{"compound": "gas-phase reaction e + Sn(O)H → SnO + H⁺ + 2e", "method": "r²SCAN-D4//ωB97X-D3(BJ)", "remark": "not checked against measurements", "thermodynamic energy threshold E_thr at 0 K [eV]": 14.54}
{"compound": "dissociative electron capture by Si(NC4H8) in the gas phase to form Si⁻ and NC4H8", "system": "ligand: pyrrolidino", "method": "PBE0-D3(BJ)//ωB97X-D3(BJ)", "remark": "not checked against measurements", "thermodynamic energy threshold E_thr at 0 K [eV]": 2.35}
{"compound": "gas-phase dissociative ionization e⁻ + BH(OiPr) → B(OiPr)⁺ + H + 2 e⁻", "method": "ωB97M-V//ωB97X-D3(BJ)", "remark": "not checked against measurements", "thermodynamic energy threshold E_thr at 0 K [eV]": 10.87}
{"compound": "gas-phase electron–GeH(NH2) collision process yielding the Ge(NH2)⁺ fragment ion, a neutral H atom and 2 free electrons", "method": "CCSD(T)//ωB97X-D3(BJ)", "remark": "not checked against measurements", "thermodynamic energy threshold E_thr at 0 K [eV]": 9.79}
{"compound": "dissociative electron ionisation of an isolated HfCl molecule (products: Hf, Cl⁺, 2 e⁻)", "method": "CCSD(T)//ωB97X-D3(BJ)", "remark": "not checked against measurements; an atom's spin-orbit lowering may be too small", "thermodynamic energy threshold E_thr at 0 K [eV]": 18.01}
{"compound": "the gas-phase dissociative electron attachment e⁻ + MoF3(NH2) → MoF2(NH2) + F⁻", "method": "PBE0-D3(BJ)//ωB97X-D3(BJ)", "remark": "not checked against measurements", "thermodynamic energy threshold E_thr at 0 K [eV]": 1.27}
{"compound": "the gas-phase ion-pair formation e⁻ + ZrCl3(OPh) → ZrCl3⁺ + OPh⁻ + e⁻", "method": "PBE0-D3(BJ)//ωB97X-D3(BJ)", "remark": "not checked against measurements", "thermodynamic energy threshold E_thr at 0 K [eV]": 9.78}
{"compound": "gas-phase dissociative ionization e⁻ + BMe2Cl → BMe2⁺ + Cl + 2 e⁻", "method": "PBE0-D3(BJ)//ωB97X-D3(BJ)", "remark": "not checked against measurements", "thermodynamic energy threshold E_thr at 0 K [eV]": 11.35}
{"compound": "H⁺ ejection from gaseous SiH2=NH under electron impact (products: SiH2N + H⁺ + 2 e⁻)", "system": "parent molecule: silanimine", "method": "PBE0-D3(BJ)//ωB97X-D3(BJ)", "remark": "not checked against measurements", "thermodynamic energy threshold E_thr at 0 K [eV]": 18.14}
{"compound": "gas-phase negative-ion formation process CrI + e⁻ → I + Cr⁻", "method": "ωB97M-V//ωB97X-D3(BJ)", "remark": "not checked against measurements; includes a large, rough spin-orbit shift", "thermodynamic energy threshold E_thr at 0 K [eV]": 2.08}
{"compound": "gas-phase dissociative ionization e⁻ + (SiMeCl2)2 → SiMeCl2⁺ + SiMeCl2 + 2 e⁻", "system": "parent molecule: 1,1,2,2-tetrachloro-1,2-dimethyldisilane", "method": "r²SCAN-D4//ωB97X-D3(BJ)", "remark": "not checked against measurements", "thermodynamic energy threshold E_thr at 0 K [eV]": 10.45}
{"compound": "gas-phase ion-pair formation e⁻ + RuCpEt(CO) → RuCpEt⁻ + CO⁺ + e⁻", "method": "ωB97M-V//ωB97X-D3(BJ)", "remark": "not checked against measurements", "thermodynamic energy threshold E_thr at 0 K [eV]": 15.85}